Simulation summary

Calculations on Sn4Ge2S3Te3 [P2/m] (under 6 GPa) with vdW-DF3-opt2 yield a volume of 24.4 Å³ per atom.